Computed values

Calculations on a Si atom (bonded to O and 3 C) of intact adsorbed SiMe3(OMe) on bare monoclinic-phase HfO₂ (1̄11) substrate (θ = 0.76 nm⁻²) with r²SCAN on r²SCAN+rVV10 geometries yield a ground-state q_Bader(Si) of 2.88 e, a Bader charge of Si with the core hole (hole charge included) of 2.18 e and a change in adsorbate Bader electron population from the ground state to the core-hole state (overestimates electron transfer) of 0.10.